DFT results

At the ωB97M-V//ωB97X-D3(BJ) level, the gas-phase dissociative ionization e⁻ + TiF4(thf) → TiF4⁺ + THF + 2 e⁻ (thf: tetrahydrofuran) (remark: not checked against measurements) shows a thermochemical reaction threshold ΔE(0 K) of 15.12 eV.
At the B2GP-PLYP-D3(BJ)//ωB97X-D3(BJ) level, the gas-phase dissociative electron attachment e⁻ + SbH2(SiH3) → SbH(SiH3)⁻ + H (remark: not checked against measurements) shows a thermochemical reaction threshold ΔE(0 K) of 1.03 eV.
According to r2SCAN-D4//ωB97X-D3(BJ), the CF₃CH(CF₂)OH⁻ + F dissociation channel of electron attachment to an isolated (CF₃)₂CHOH molecule (parent molecule: hexafluoroisopropanol) (remark: not checked against measurements) has a thermochemical reaction threshold ΔE(0 K) of 3.74 eV.
At the PBE0-D3(BJ)//ωB97X-D3(BJ) level, the gas-phase ion-pair formation e⁻ + Zn(tBu) → Zn⁺ + tBu⁻ + e⁻ (remark: not checked against measurements) shows a thermochemical reaction threshold ΔE(0 K) of 9.77 eV.